Calculated properties

Compound  Case  Functional  Remark  Nuclear quadrupole coupling constant C_Q of ¹⁷O [MHz]
a-InGaZnO₄  O atom (bonded to 2 In and 1 Ga; to 3 In and 1 Ga without the defect; 3.82 Å from the defect) at interstitial H (charge -1; as a hydroxyl; nearest metals Ga at 2.2 Å, Ga at 2.5 Å, Ga at 2.7 Å, Zn at 2.8 Å and In at 3.0 Å)  HSE06 on r2SCAN geometries  such values missed their lab check; a learned potential made the glass; metals trap two of the electrons, and in HSE06 such forms are almost never as stable as charge +1; includes a lasting rearrangement of the glass  5.62